DFT results

Task: estimate the r²SCAN result for bulk CdTe (F-43m) in which 1.56% of the tellurium sites are occupied by arsenic (impurity density 2.3×10²⁰ cm⁻³) (periodic impurity array (q = 0), undoped r2SCAN+rVV10 latt. params., w/o SOC) (remark: not checked against measurements).
Answer: no. of itinerant holes per dopant atom 1

Task: estimate the TASK on r2SCAN geometries result for AlSb:C (F-43m, [C] = 1.1×10²¹ cm⁻³, 6.25% of the Sb sublattice) (periodic impurity array (q = 0), undoped r2SCAN+rVV10 latt. params., w/o SOC) (remark: not checked against measurements).
Answer: no. of itinerant holes per dopant atom 1

Q: What does TASK on r2SCAN+rVV10 geometries give for As_Se-substituted γ-InSe (R3m) at an As fraction of 3.12% on the Se site, 5.3×10²⁰ cm⁻³ (bulk vdW solid, neutral dopant array, 3-fold In-coordinated site in the lower half of the layer (z), undoped-host lattice parameters from r2SCAN+rVV10, site point group 3m, SOC off) (remark: not checked against measurements; another form is close in energy, and other methods may prefer it)?
A: The no. of itinerant holes per dopant atom is 1.

Task: estimate the LAK on r2SCAN+rVV10 geometries result for Zn_In-substituted γ-InSe (R3m) at an Zn fraction of 2% on the In site, 3.4×10²⁰ cm⁻³ (3D bulk layered phase, charge-neutral ordered dopants, site bonded to 3 Se and 1 In, lower half of its layer along z, undoped r2SCAN+rVV10 cell, 3m dopant site, no spin-orbit) (remark: not checked against measurements; another form is close in energy, and other methods may prefer it).
Answer: no. of itinerant holes per dopant atom 1

Q: What does r²SCAN give for c-BN:C (F-43m) with C_N on 6.25% of N sites, 5.3×10²¹ cm⁻³ (without spin-orbit coupling, periodic arrangement of neutral dopant atoms, undoped bulk r2SCAN cell dimensions) (remark: not checked against measurements)?
A: The no. of itinerant holes per dopant atom is 1.

Task: estimate the HSE06 on r2SCAN geometries result for InAlP2 (P-4m2) with Mg on 12.5% of the Al sites (1.4×10²¹ cm⁻³) (ordered alloy, periodic array of neutral dopants, at the undoped r2SCAN lattice, no spin-orbit coupling) (remark: not checked against measurements).
Answer: no. of itinerant holes per dopant atom 1 and calculated undoped host band gap 2.266 eV

Q: What does LAK on r2SCAN geometries give for GaSb:Si (F-43m, [Si] = 1.1×10²¹ cm⁻³, 6.25% of the Sb sublattice) (periodic impurity array (q = 0), undoped r2SCAN+rVV10 latt. params., w/o SOC) (remark: not checked against measurements)?
A: The no. of itinerant holes per dopant atom is 1.

Q: What does LAK on r2SCAN geometries give for BAs (F-43m) with Ge on 1.56% of the As sites (5.7×10²⁰ cm⁻³) (periodic array of neutral dopants, at the undoped r2SCAN lattice, no spin-orbit coupling) (remark: not checked against measurements)?
A: The no. of itinerant holes per dopant atom is 1.

Q: What does r²SCAN give for bulk GaP (F-43m) in which 1.56% of the phosphorus sites are occupied by germanium (impurity density 3.9×10²⁰ cm⁻³) (without spin-orbit coupling, periodic arrangement of neutral dopant atoms, undoped bulk r2SCAN cell dimensions) (remark: not checked against measurements; one dopant per cell can't show mixed charge states)?
A: The no. of itinerant holes per dopant atom is 1.

Q: What does LAK on r2SCAN geometries give for bulk CdTe (F-43m) in which 6.25% of the cadmium sites are occupied by copper (impurity density 9.0×10²⁰ cm⁻³) (periodic impurity array (q = 0), undoped r2SCAN+rVV10 latt. params., w/o SOC) (remark: not checked against measurements)?
A: The no. of itinerant holes per dopant atom is 1.

Task: estimate the LAK on r2SCAN geometries result for bulk InSb (F-43m) in which 1.56% of the indium sites are occupied by zinc (impurity density 2.3×10²⁰ cm⁻³) (periodic impurity array (q = 0), undoped r2SCAN+rVV10 latt. params., w/o SOC) (remark: not checked against measurements).
Answer: no. of itinerant holes per dopant atom 1

Q: What does r2SCAN on r2SCAN+rVV10 geometries give for 2H-MoS2:Sb (P63/mmc, [Sb] = 7.7×10²⁰ cm⁻³, 2.08% of S sites) (periodically doped bulk layered solid, neutral dopants, cell held at the pristine r2SCAN+rVV10 size and shape, no spin-orbit interaction) (remark: not checked against measurements; one dopant per cell can't show mixed charge states)?
A: The no. of itinerant holes per dopant atom is 1.